First-principles data

According to HSE06, a nearest-neighbor C_B–Be_B pair in hexagonal BN (at the measured lattice, charge -1, spin 1/2, about Cs symmetry, nucleus: B with 3 N at 1.41 to 1.48 Å, 2.47 Å from the atom with the most spin) has a quadrupole coupling eQVzz/h of ¹¹B of 3.12 MHz, a field-gradient asymmetry η of 0.24, a net spin on the atom (in its Voronoi cell) of 0.082 electrons, a net s spin on the atom (in its PAW sphere) of 0.003 electrons and a net p spin on the atom (in its PAW sphere) of 0.045 electrons.